Within r²SCAN+rVV10, YLa3Rb4S8 [No. 166] is found to have an average Bader volume of Rb of 28.2 Å³, an average Bader volume of La of 21.4 Å³, an average Bader volume of Y of 15.1 Å³ and an average Bader volume of S of 35.0 Å³.